Computed values

ScCaBa$_{2}$Sb$_{2}$ (#115) by PET-OMat-S (machine-learned potential) → highest Γ-point phonon frequency of the simulation cell 200.8 cm^-1, enthalpy of mixing ΔH$_{mix}$ from the P4/nmm end members BaCaSb and BaScSb 48.79 meV atom⁻¹
Cu$_{2}$V$_{3}$ (#139), at 4 GPa by r²SCAN (remark: without LO-TO splitting) → top zone-centre optical mode 326 cm^-1
AlNb$_{2}$Ta (#123) by HSE06 → calculated bandgap 0.0 eV
FeNaI$_{4}$ (#82) by GGA-PBEsol (remark: not the ground state) → heat of formation -0.7 eV per atom
GeTiO4 (Cc), on the lattice of GeSiO4 by r²SCAN → lowest optical phonon frequency at Γ (imaginary shown as negative) 12.95 cm^-1, mean high-frequency relative permittivity 3.104, n$_{∞}$ (orientational average) 1.762
TiV2MoO6 (R3), +1.2% biaxial strain in the (11-20) plane by r2SCAN+rVV10 (remark: doubtful) → largest local spin magnetic moment μ$_{spin}$ 1.727 μB
In2PbCl6 (R3) by GGA-PBEsol → elastic-constant Debye temperature T$_{D}$ 106.5 K
SnHf$_{2}$Mg (#123) by r²SCAN (remark: without LO-TO splitting) → top zone-centre optical mode 268 cm^-1
Ni$_{2}$PtCoFe$_{2}$ (#99) by PET-OMat-S (machine-learned potential) → bulk modulus B 175 GPa
AlZnSc$_{2}$ (#123), (110) plane strained biaxially by +3%, remaining dimensions unchanged by SG4 → mean density of states in a window of roughly ±0.2 eV centred on E$_{F}$ 0.668 states/eV per atom, average Fermi velocity 3.472 10⁵ m/s, energy relative to the unstrained structure 19.56 meV atom⁻¹, average in-plane stress (σ$_{xx}$ + σ$_{yy}$)/2 (tensile > 0) 5.404 GPa
ordered Cd$_{0.625}$Hg$_{0.125}$Zn$_{0.25}$Se (#156) by r²SCAN → hole effective mass (harmonic mean over directions) 0.271 m₀
SrPbHf2O6 (Imm2) by RS-DDH+SOC → calculated bandgap 4.6 eV
Ta$_{3}$ZrB$_{4}$ (#25) by PET-OMat-S (machine-learned potential) (remark: without LO-TO splitting) → top zone-centre optical mode 653 cm^-1
IrRu7 (Fm-3m) by r²SCAN → average volume per atom 14 Å3/atom
GeSn$_{2}$Se$_{6}$ (#12) by r2SCAN+D3(BJ) → calculated bandgap 0.5 eV
BaAu2As2 (P21/m) by PET-OMat-S (machine-learned potential) → average volume per atom 24 Å3/atom